[BEEF-vdW] Co3Nb2Sn, (10-10)-oriented film, approximately 9 Å thick, indexed in the ordered unit cell, with Ni on the outermost Co sites: theoretical energy band gap = 0.0 eV
[LDA] InSe (indium monoselenide), isolated sheet: valence band maximum below the vacuum level = 6.1 eV